Computed values

When NaSc2NbO6 (P4mm) is calculated with PBE, the average volume per atom is 13 Å^3/atom.
We ran EAM (force field) on TaW2 (Fmmm) ((001) biaxial strain, ε = +1.2%) and found that its strain energy per atom is 6.613 meV/atom and its mean in-plane stress σ∥ (positive = tensile) is 5.242 GPa.
When Fe2CoPt5Ni2 (P4mm) ((100) biaxial strain, ε = -0.5%) is calculated with EAM (force field), the average volume per atom is 13 Å^3/atom.
When As2SiTeO8 (Pm) is calculated with HSE06@PBE, the calculated direct band gap is 3.195 eV.
We ran r2SCAN on kyanite (Al2SiO5) (P-1) (-3% uniaxial strain parallel to [001]) and found that its longest Si bond length in the first coordination shell is 1.645 Å and its average Poisson strain is 0.767 %.
When WCr7N8 (P3m1) is calculated with PBE, the density of states N(E) averaged over approximately EF ± 0.4 eV is 0.650 states/eV per atom.
We ran PBEsol on AgBiO3 (R-3) ((0001) biaxial strain, ε = -1.6%) and found that its unit cell dimension a is 5.612 Å, its c-axis lattice parameter is 15.77 Å, its theoretical density is 8.450 g/cm³, its average nearest-neighbor distance ⟨dNN⟩ is 2.162 Å, its minimum first-shell coordination distance d_min of Bi is 2.128 Å and its longest Bi bond length in the first coordination shell is 2.189 Å. As measured, unstrained AgBiO3 (ilmenite-type, R-3) has a = 5.641, c = 16.118 Å (296 K, neutron powder diffraction) and a density of 8.18 g/cm³ (296 K, from unit cell, neutron powder diffraction).
We ran PBEsol on LiAgIn2Se4 (I-4) and found that its single-crystal elastic constant C13 is 36.34 GPa, its single-crystal elastic constant C33 is 53.41 GPa and its single-crystal elastic constant C44 is 19.70 GPa.
We ran GLLB-SC on HfZrSe4 (P21/m) (-3% uniaxial strain along [100]) and found that its average electron effective mass is 0.41 mₑ.
We ran mBJ on Sr2AlNbO6 (P4/mmm) (-0.75% uniaxial strain along [100]) and found that its hole eff. mass (directional harmonic avg.) is 1.436 mₑ.
When Mo6CoAg (Pm-3) (-0.8% biaxial strain in the (001) plane) is calculated with SevenNet-l3i5 (machine-learned potential), the strain energy per atom is 2.713 meV/atom and the mean in-plane stress σ∥ (positive = tensile) is -3.593 GPa.
We ran PBE on Hf3TiS8 (P-4m2) and found that its calculated band gap is 0.4 eV.
We ran PBE on rocksalt ScBi (Fm-3m) (+1% uniaxial strain parallel to [111]) (remark: without LO-TO splitting) and found that its maximum zone-center phonon frequency (no LO-TO splitting) is 181 cm^-1.
When Hf2S3O (P21) ((001) biaxial strain, ε = -2.4%) is calculated with PBE, the longest O bond length in the first coordination shell is 2.110 Å and the perpendicular strain ε⊥ along the (001) normal is 1.956 %.
We ran LAK on Mn2Co5Pt (P4/mmm) and found that its density of states N(E) averaged over approximately EF ± 0.2 eV is 0.672 states/eV per atom, its spin polarisation of the electronic states near the Fermi level is -54.11 % and its largest single-site spin moment (m_max) is 3.334 Bohr magnetons.
When RuSe2 (P63/mmc) is calculated with PBE+D3(BJ), the theoretical density is 7.335 g/cm³, the average nearest-neighbor distance ⟨dNN⟩ is 2.491 Å, the unit cell dimension a is 3.405 Å, the c-axis lattice parameter is 11.68 Å and the shortest interatomic distance involving Ru is 2.491 Å. When RuSe2 (pyrite, Pa-3) is measured, the density is 8.25 g/cm³.
When KF (Fm-3m) (at 7.5 GPa) is calculated with r2SCAN (remark: doubtful), the hole eff. mass (directional harmonic avg.) is 2.408 mₑ.
When ordered Ge0.5Si0.5C (R3m) (at 1.5 GPa) is calculated with PBE+D3(BJ), the dilatation ΔV/V is -21.83 %.
We ran PBEsol on Ge3Hf3N8 (Pm) and found that its average volume per atom is 14 Å^3/atom.
We ran HSE06 on GaBPSb (Pmm2) and found that its calculated band gap is 0.0 eV.
When theta-Al2O3 (C2/m) (+0.5% uniaxial strain parallel to [010]) is calculated with PBE0, the calculated direct band gap is 7.267 eV. In the lab, unstrained Al2O3 (α (sapphire), R-3c) shows a band gap of 8.8 eV.
When MgCuAl4O8 (F-43m) is calculated with PBEsol, the average volume per atom is 9 Å^3/atom.
We ran PBE on rhombohedral LaAlO3 ((0001) biaxial strain, ε = -1%) and found that its strain energy per atom is 2.926 meV/atom and its mean in-plane stress σ∥ (positive = tensile) is -4.243 GPa.
When ordered Mg0.2Cd0.8O (R-3m) is calculated with PBEsol, the average volume per atom is 12 Å^3/atom.